Computed values

Within PBEsol, potassium hexafluorostannate (space group Fm$\bar{3}$m) (lattice fixed to that of Tl$_{2}$SnF$_{6}$) is found to have a mean electron effective mass of 0.70 electron masses.
Within r2SCAN, Bi2CN2O2 (space group P-3m1) is found to have an elastic Debye temperature of 247.7 K.
Within r2SCAN-L, selenium monosulfide (space group C2) (remark: doubtful) is found to have a mean electron effective mass of 0.74 electron masses.
AuAgMg$_{2}$Se$_{4}$ (space group Cmmm) was studied in MS1 (remark: doubtful: the gap is so narrow that the bands may be inverted), where its hole mass (harmonic mean over directions) equals 0.534 m_e.
TaTiRuO$_{6}$ (space group P4$_{2}$nm) (under biaxial strain of -0.5% in the (001) plane) was studied in HSE06, where its largest spin moment on one atom equals 0.854 μB.
Within evGW@r2SCAN, AuSbS2 (space group Pnma) is found to have an onset of strong absorption (10 per μm) of 1.954 eV, a reflectance at 589 nm of 42.14 %, a refractive index at 589 nm of 4.558, an extinction coefficient at 589 nm of 0.787, a refractive index at 193 nm of 1.907 and an extinction coefficient at 193 nm of 2.022.
C15 Rh$_{2}$Eu (under biaxial strain of -1.2% in the (001) plane) was studied in r2SCAN, where its net magnetic moment equals 2.09 μB per atom.
CrRh3 (space group Pm-3m) (spins tetrahedral) was studied in PBEsol (remark: doubtful), where its energy relative to the parallel start equals 122.7 meV per Cr atom.
AuScSr$_{2}$O$_{6}$ (space group Fm$\bar{3}$m) (at 3 GPa) was studied in HSE06+BSE, where its binding energy of the lowest direct exciton equals 0.906 eV.
Rh$_{8}$HfCa$_{3}$ (space group P3m1) was studied in r2SCAN, where its formation energy equals -0.48 eV per atom.
Within r2SCAN, Cu$_{4}$BaSe$_{3}$ (space group Cmcm) (under biaxial strain of +1.5% in the (100) plane) is found to have an energy relative to the unstrained cell of 2.489 meV/atom, a mean in-plane stress, positive in tension of 1.351 GPa and a density of states within about 0.4 eV of the Fermi level of 0.059 states/eV per atom.
InMo$_{3}$C$_{2}$ (space group P6$_{3}$/mmc) was studied in HSE06 (remark: without LO-TO splitting), where its highest zone-center phonon frequency equals 623 cm⁻¹.